Task: estimate the HSE06 result for a neutral Hf vacancy (3-fold site) in Hf3C2Sb (P63/mmc) (48-atom cell, from the pure elements) (remark: doubtful: it includes the strain energy of another functional's geometry).
Answer: formation enthalpy 4.3 eV

Task: estimate the MACE-MPA-0 (machine-learned potential) result for a neutral Mo vacancy (site 4 of 4) in Mo4STe7 (P1) (24-atom cell, from the pure elements) (remark: doubtful: it includes the strain energy of another functional's geometry).
Answer: formation enthalpy 2.1 eV

Q: What does LDA give for a neutral S vacancy (site 2 of 2) in Cd5S3Se2 (Immm) (30-atom cell, from the pure elements) (remark: doubtful: it includes the strain energy of another functional's geometry)?
A: The formation enthalpy is 2.2 eV.

Q: What does LDA give for a neutral interstitial fluorine atom in W₂Re₂SSe₇ (P1, No. 1) (24-atom cell, μi = μi(pure element)) (remark: doubtful: it includes the strain energy of another functional's geometry)?
A: The formation enthalpy is -2.4 eV.

Task: estimate the r2SCAN result for a neutral phosphorus-site vacancy (site 5 of 5) in ordered GaP₀.₆₂₅As₀.₃₇₅ (P1, No. 1) (32-atom cell, μi = μi(pure element)).
Answer: formation enthalpy 3.8 eV

Task: estimate the r2SCAN+SOC result for neutral interstitial bismuth in CuHf₂Bi₃ (P4̄m2, No. 115) (24-atom cell, μi = μi(pure element)) (remark: doubtful: it includes the strain energy of another functional's geometry).
Answer: formation enthalpy 0.9 eV

Task: estimate the r2SCAN+D4 result for a neutral indium-site vacancy (site 2 of 3) in ordered In₀.₈₇₅Al₀.₁₂₅P (Fmm2, No. 42) (32-atom cell, μi = μi(pure element)) (remark: doubtful).
Answer: formation enthalpy 4.8 eV

Q: What does LDA give for a neutral indium-site vacancy (site 3 of 3) in Ca₂RhIn₈ (P4/mmm, No. 123) (33-atom cell, μi = μi(pure element)) (remark: doubtful: it includes the strain energy of another functional's geometry)?
A: The formation enthalpy is 1.4 eV.